Formula & Symmetry & Case & Theory & Remark & Result \\
\hline
rhombohedral In$_{6}$AlSb$_{7}$ & No. 160 & +1.5% uniaxial strain along [1-100] & HSE06 & - & theoretical E$_{gap}$ 0.41 eV \\
tetragonal Fe$_{2}$WCSn & No. 123 & - & LDA & doubtful: it includes the strain energy of another functional's geometry & E$_{f}$ 0.16 eV atom⁻¹ \\
tetragonal Ir$_{5}$CoAl$_{4}$ & No. 123 & - & PBEsol & - & magnetization M 0.28 μB per atom \\
cubic Nb$_{3}$Au & No. 223 & - & PBEsol+DMFT & - & largest local d moment surviving at long times in the paramagnet 0.209 Bohr magnetons; maximum equal-time d-shell moment 1.758 Bohr magnetons; mass enhancement factor 1.171 \\
Ag4In4Se5S3 & P1 & -1% biaxial strain in the (001) plane & HSE06 & - & theoretical E$_{gap}$ 1.35 eV \\
trigonal Re$_{3}$S$_{4}$Se$_{2}$ & No. 156 & - & r2SCAN+D3(BJ) & - & E$_{f}$ -0.29 eV atom⁻¹ \\
tetragonal Zr$_{2}$WAl & No. 123 & on the lattice of Ti2WAl & optPBE-vdW & - & density of states within about 0.2 eV of the Fermi energy 0.583 states/eV per atom; average Fermi velocity 4.450 10⁵ m/s; G$_{H}$ 79.95 GPa; VRH Young's modulus 215.3 GPa; elastic modulus C$_{11}$ 318.9 GPa; elastic modulus C$_{12}$ 213.5 GPa \\
trigonal MgPd$_{3}$Cu$_{2}$ & No. 164 & +4.5% biaxial strain in the (10-10) plane & LDA & - & cell volume per atom 13.8 Å³/atom \\
LaGaAsBi & C2221 & at 2 GPa & PET-OMat-S (machine-learned potential) & - & cell volume per atom 26.2 Å³/atom \\
BaCaAl4O8 & Pm & -0.75% biaxial strain in the (100) plane & LDA & - & theoretical direct gap E$_{g}$,dir 4.346 eV \\
orthorhombic Co$_{2}$Pd$_{3}$Ni$_{3}$ & No. 47 & - & PBEsol & - & density of states within about 0.2 eV of the Fermi energy 1.490 states/eV per atom; spin polarisation in the vicinity of the Fermi level -78.17 %; G$_{H}$ 93.95 GPa; VRH Young's modulus 246.0 GPa; maximum spin magnetic moment on a single atom 1.902 Bohr magnetons; Poisson's ratio (Voigt–Reuss–Hill average) 0.309 \\
V6NiP & P3 & - & r2SCAN & - & cell volume per atom 12.3 Å³/atom \\
tetragonal RbCuWO$_{4}$ & No. 82 & +3% biaxial strain in the (001) plane & AM05 & - & strain energy E$_{s}$ 3.120 meV atom⁻¹; half-trace of the in-plane stress tensor (compression negative) 0.951 GPa \\
Nd2Co2Al & Immm & at 10 GPa & PBEsol & - & unit-cell parameter a 4.112 angstrom; b-axis lattice constant 5.293 angstrom; c-axis lattice parameter 7.476 angstrom; crystal density 8.845 g/cm3; mean nearest-neighbour (NN) spacing 2.525 angstrom; shortest Co nearest-neighbour distance 2.447 angstrom \\
Heusler Co$_{2}$MnGa & - & +1.2% biaxial strain in the (001) plane & PET-OMat-S (machine-learned potential) & - & strain energy E$_{s}$ 2.612 meV atom⁻¹; half-trace of the in-plane stress tensor (compression negative) 2.959 GPa \\
tetragonal perovskite potassium niobium oxide & - & +1% biaxial strain in the (110) plane & r2SCAN & doubtful & directionally averaged hole effective mass (harmonic mean) 1.510 m₀ \\